DFT results

According to DFT (r2SCAN), EuIr3B (Fd-3m) has a shear modulus of 14 GPa and a Young's modulus of 40 GPa.
According to r²SCAN+rVV10, TlIr3S5 (C2/m) has a shear modulus of 35 GPa and a Young's modulus of 91 GPa.
According to r²SCAN+rVV10, Ag1 Cs1 N2 O6 (C2/m, no. 12) has a shear modulus of 9 GPa and a Young's modulus of 24 GPa.
At the DFT (r2SCAN) level, magnesium fluorozirconate (Fm3̄m, no. 225) shows a shear modulus of 39 GPa and a Young's modulus of 102 GPa.
At the DFT (r2SCAN) level, C1 Gd3 In1 (Pm3̄m, no. 221) shows a shear modulus of 59.6 GPa and a Young's modulus of 142 GPa.
According to DFT (r2SCAN), C1 Ga1 Mo3 (Pm3̄m, no. 221) has a shear modulus of 100 GPa and a Young's modulus of 264 GPa.
At the DFT (r2SCAN) level, Fe2 Lu1 Si2 (I4/mmm, no. 139) (no spin) shows a shear modulus of 91 GPa and a Young's modulus of 230 GPa.
According to DFT-PBE, B10 Tb3 V2 (P6/mmm, no. 191) has a shear modulus of 191.6 GPa and a Young's modulus of 436 GPa.
According to DFT (r2SCAN), Al3 Cd1 Ni2 Sc3 (P6̄, no. 174) has a shear modulus of 55 GPa and a Young's modulus of 139 GPa.
At the DFT-PBE level, B2 Mg1 O1 Ti2 (Cmmm, no. 65) shows a shear modulus of 132 GPa and a Young's modulus of 315 GPa.
According to DFT (r2SCAN), Au2 F8 Sr1 (I422, no. 97) has a shear modulus of 13 GPa and a Young's modulus of 34 GPa.
According to DFT (r2SCAN), As2 Fe1 Ni1 (Pmma, no. 51) has a shear modulus of 60 GPa and a Young's modulus of 152 GPa.
According to DFT (r2SCAN), Ca1 O5 V2 (Pmmn, no. 59) has a shear modulus of 49 GPa and a Young's modulus of 122 GPa.
At the DFT (r2SCAN) level, tetragonal lead(II) tellurite shows a shear modulus of 21 GPa and a Young's modulus of 53 GPa.
According to DFT (r2SCAN), tetragonal lithium metaborate has a shear modulus of 120.7 GPa and a Young's modulus of 294 GPa.
At the DFT (r2SCAN) level, Li1 N2 Pa1 (I4₁/amd, no. 141) shows a shear modulus of 67.1 GPa and a Young's modulus of 178 GPa.
At the DFT (r2SCAN) level, Ge1 Li1 Sc1 (P6₃mc, no. 186) shows a shear modulus of 62 GPa and a Young's modulus of 145 GPa.
According to r²SCAN+rVV10, Cs1 La1 O2 (P6₃/mmc, no. 194) has a shear modulus of 32 GPa and a Young's modulus of 84 GPa.
According to DFT (r2SCAN), B2 Co1 Cr2 (Immm, no. 71) (no spin) has a shear modulus of 200 GPa and a Young's modulus of 495 GPa.
At the DFT (r2SCAN) level, B2 Be1 O4 (Pm, no. 6) shows a shear modulus of 137 GPa and a Young's modulus of 326 GPa.
According to DFT-PBE, B1 Be1 Ni3 Tm1 (P6/mmm, no. 191) has a shear modulus of 82 GPa and a Young's modulus of 209 GPa.
At the DFT-PBE level, LuHfS2 (P63/mmc) shows a shear modulus of 73.6 GPa and a Young's modulus of 184 GPa.
According to DFT-PBE, Cu3 Os2 Ru4 (P3̄m1, no. 164) has a shear modulus of 128 GPa and a Young's modulus of 327 GPa.
According to r²SCAN+rVV10, zinc-blende lithium iodide has a shear modulus of 5 GPa and a Young's modulus of 15 GPa. Experimentally, LiI (NaCl structure, Fm-3m) has a shear modulus of 10.89 GPa (polycrystal, 298 K, Voigt-Reuss-Hill average of single-crystal constants, from single-crystal elastic constants) and a Young's modulus of 27.45 GPa (polycrystal, 298 K, Voigt-Reuss-Hill average of single-crystal constants, from single-crystal elastic constants).
According to DFT (r2SCAN), Al(HF2)F2 (R3) has a shear modulus of 27 GPa and a Young's modulus of 63 GPa.
At the DFT (r2SCAN) level, ScCoSb (Pnma) (no spin) shows a shear modulus of 52 GPa and a Young's modulus of 135 GPa.
According to DFT (r2SCAN), La3 N6 Os2 (I4/mmm, no. 139) has a shear modulus of 103.5 GPa and a Young's modulus of 266 GPa.
At the DFT (r2SCAN) level, L10 iron platinum shows a shear modulus of 89 GPa and a Young's modulus of 234 GPa.
According to DFT (r2SCAN), Lu2 Ni3 (Cmce, no. 64) has a shear modulus of 35 GPa and a Young's modulus of 95 GPa.
At the DFT (r2SCAN) level, rubidium hexafluorozirconate (P3̄m1, no. 164) shows a shear modulus of 15 GPa and a Young's modulus of 38 GPa.
According to r²SCAN+rVV10, RbCuBr3 (Pm-3m) has a shear modulus of 18 GPa and a Young's modulus of 48 GPa.
According to DFT (r2SCAN), SrIr2 (Fd-3m) has a shear modulus of 61 GPa and a Young's modulus of 162 GPa.